At the HSE06 hybrid DFT level, Pt on Al's site in alpha-Al2O3 [R-3c] (in its lowest form at each charge) (remark: the supercell may bias an open shell's anisotropy; not checked against measurements) shows a dΔE_f/dε for (001) in-plane biaxial strain (positive in tension), q = -1, ε_F = 0 at the VBM of -412 meV/% and a formation energy change per unit tensile strain under [100] uniaxial stress, q = -1, E_F at the valence band maximum of -144 meV/%.
According to DD-r2SCAN, the Na–Na complex (Na_Ca–Na_Ca) in CaF₂ [Fm3̄m] (in its lowest form at each charge) (remark: the supercell may bias an open shell's anisotropy; not checked against measurements) has a lower bound over defect orientations of the formation energy change per unit tensile biaxial strain in the (001) plane, charge -1, Fermi level at VBM of -80 meV/%, a maximum dE_f/dε over defect orientations for biaxial tensile strain in the (001) plane, q = -1, E_F at the VBM of 1 meV/%, a lowest slope of formation energy vs. tensile strain among defect orientations, uniaxial stress along [110], charge -1, Fermi level at the valence band maximum of -23 meV/% and a max. dE_f/dε over orientations (uniaxial stress ∥ [110], tensile ε > 0, q = -1, E_F = E_VBM) of 0 meV/%.
At the HSE06 hybrid DFT level, Fe at the Hf position (Fe_Hf) in HfSiO₄ [I4₁/amd] (in its lowest form at each charge) (remark: the spin is unsure; the supercell may bias an open shell's anisotropy; not checked against measurements) shows a strain derivative of the formation energy in charge state 0 under tensile biaxial strain in the (001) plane of 91 meV/%, a strain derivative of the defect formation energy for uniaxial stress along [100] (tensile strain positive), charge state 0, minimum over defect orientations of 33 meV/% and a strain derivative of the defect formation energy for uniaxial stress along [100] (tensile strain positive), charge state 0, maximum over defect orientations of 54 meV/%.
According to r2SCAN meta-GGA, the C–Sr complex (C_O–Sr_Hf) in monoclinic HfO₂ (in its lowest form at each charge) (remark: the pair may not be bound; the supercell may bias an open shell's anisotropy; not checked against measurements) has a dΔE_f/dε for (001) in-plane biaxial strain (positive in tension), q = -3, ε_F = 0 at the VBM of -455 meV/% and a formation energy change per unit tensile strain under [100] uniaxial stress, q = -3, E_F at the valence band maximum of -231 meV/%.
According to r2SCAN meta-GGA, the Si–Ti complex (Si_Zr–Ti_Zr) in monoclinic ZrO₂ [P2₁/c] (in its lowest form at each charge) (remark: the supercell may bias an open shell's anisotropy; not checked against measurements) has a dΔE_f/dε for (001) in-plane biaxial strain (positive in tension), q = -1, ε_F = 0 at the VBM of 164 meV/% and a formation energy change per unit tensile strain under [100] uniaxial stress, q = -1, E_F at the valence band maximum of -10 meV/%.
According to HSE06 hybrid DFT, the Hf–Zr complex (Hf_Si–Zr_Si) in low quartz (SiO₂) (in its lowest form at each charge) (remark: the supercell may bias an open shell's anisotropy; depends on the cell's size; not checked against measurements) has a dΔE_f/dε for (001) in-plane biaxial strain (positive in tension), q = +1, ε_F = 0 at the VBM of -85 meV/%, a lowest slope of formation energy vs. tensile strain among defect orientations, uniaxial stress along [100], charge +1, Fermi level at the valence band maximum of -68 meV/% and a max. dE_f/dε over orientations (uniaxial stress ∥ [100], tensile ε > 0, q = +1, E_F = E_VBM) of -5 meV/%.
At the HSE06 hybrid DFT level, Sc on Sn's site in rutile SnO2 [P42/mnm] (in its lowest form at each charge) (remark: the supercell may bias an open shell's anisotropy; not checked against measurements) shows a dΔE_f/dε for (001) in-plane biaxial strain (positive in tension), q = +1, ε_F = 0 at the VBM of -66 meV/% and a formation energy change per unit tensile strain under [100] uniaxial stress, q = +1, E_F at the valence band maximum of -14 meV/%.
At the r2SCAN meta-GGA level, the Mg–N complex (Mg_Al–N_O) in rhombohedral perovskite LaAlO₃ (in its lowest form at each charge) (remark: rough, as the host's stress is far from linear; the supercell may bias an open shell's anisotropy; not checked against measurements) shows a dΔE_f/dε for (001) in-plane biaxial strain (positive in tension), q = +3, ε_F = 0 at the VBM of -240 meV/%, a lowest slope of formation energy vs. tensile strain among defect orientations, uniaxial stress along [100], charge +3, Fermi level at the valence band maximum of -176 meV/% and a max. dE_f/dε over orientations (uniaxial stress ∥ [100], tensile ε > 0, q = +3, E_F = E_VBM) of 156 meV/%.
At the r2SCAN meta-GGA level, the Ti–H complex (Ti_Mg–Hᵢ) in MgO [Fm3̄m] (in its lowest form at each charge) (remark: the supercell may bias an open shell's anisotropy; not checked against measurements) shows a biaxial strain coefficient of the defect formation energy ((001) plane, tensile positive), lowest value over all orientations, charge state 0 of -122 meV/%, a maximum dE_f/dε over defect orientations for biaxial tensile strain in the (001) plane, charge state 0 of -102 meV/%, a strain derivative of the defect formation energy for uniaxial stress along [110] (tensile strain positive), charge state 0, minimum over defect orientations of -70 meV/% and a strain derivative of the defect formation energy for uniaxial stress along [110] (tensile strain positive), charge state 0, maximum over defect orientations of -46 meV/%.
According to DD-r2SCAN, the Al–N complex (Al_Sc–N_O) in cubic Sc₂O₃ [Ia3̄] (in its lowest form at each charge) (remark: the supercell may bias an open shell's anisotropy; not checked against measurements) has a lower bound over defect orientations of the formation energy change per unit tensile biaxial strain in the (001) plane, charge +2, Fermi level at VBM of -57 meV/%, a maximum dE_f/dε over defect orientations for biaxial tensile strain in the (001) plane, q = +2, E_F at the VBM of 132 meV/%, a lowest slope of formation energy vs. tensile strain among defect orientations, uniaxial stress along [110], charge +2, Fermi level at the valence band maximum of -69 meV/% and a max. dE_f/dε over orientations (uniaxial stress ∥ [110], tensile ε > 0, q = +2, E_F = E_VBM) of 90 meV/%.
At the HSEsol level, the Sb–vacancy complex (Sb_Ge–V_Ge) in tetragonal GeO₂ (in its lowest form at each charge) (remark: the supercell may bias an open shell's anisotropy; not checked against measurements) shows a dΔE_f/dε for (001) in-plane biaxial strain (positive in tension), q = -2, ε_F = 0 at the VBM of -341 meV/%, a lowest slope of formation energy vs. tensile strain among defect orientations, uniaxial stress along [100], charge -2, Fermi level at the valence band maximum of -102 meV/% and a max. dE_f/dε over orientations (uniaxial stress ∥ [100], tensile ε > 0, q = -2, E_F = E_VBM) of -76 meV/%.
At the HSEsol level, La on Zr's site next to interstitial H in ZrSiO4 [I41/amd] (in its lowest form at each charge) (remark: the supercell may bias an open shell's anisotropy; not checked against measurements) shows a dΔE_f/dε for (001) in-plane biaxial strain (positive in tension), q = +2, ε_F = 0 at the VBM of -259 meV/%, a lowest slope of formation energy vs. tensile strain among defect orientations, uniaxial stress along [100], charge +2, Fermi level at the valence band maximum of -141 meV/% and a max. dE_f/dε over orientations (uniaxial stress ∥ [100], tensile ε > 0, q = +2, E_F = E_VBM) of -105 meV/%.
At the r2SCAN meta-GGA level, the Fe–Hf complex (Fe_Ga–Hf_Ga) in beta-Ga₂O₃ [C2/m] (in its lowest form at each charge) (remark: the supercell may bias an open shell's anisotropy; not checked against measurements) shows a dΔE_f/dε for (001) in-plane biaxial strain (positive in tension), q = +1, ε_F = 0 at the VBM of -145 meV/% and a formation energy change per unit tensile strain under [100] uniaxial stress, q = +1, E_F at the valence band maximum of -27 meV/%.
At the HSE06 hybrid DFT level, the Ge–vacancy complex (Ge_Si–V_N) in β-Si₃N₄ [P6₃/m] (in its lowest form at each charge) (remark: the supercell may bias an open shell's anisotropy; not checked against measurements) shows a strain derivative of the formation energy in charge state 0 under tensile biaxial strain in the (001) plane of -30 meV/%, a strain derivative of the defect formation energy for uniaxial stress along [100] (tensile strain positive), charge state 0, minimum over defect orientations of -121 meV/% and a strain derivative of the defect formation energy for uniaxial stress along [100] (tensile strain positive), charge state 0, maximum over defect orientations of 64 meV/%.